Calculated properties

Nb3Mo3Al2C4 [P3m1] by PET-MAD-S 1.6 (machine-learned potential) (remark: without LO-TO splitting) -> highest Γ-point phonon frequency 595 1/cm
ordered Sr₀.₇₅Ca₀.₂₅S [P4/mmm] by DFT-PBEsol -> ΔEf -2.20 eV/atom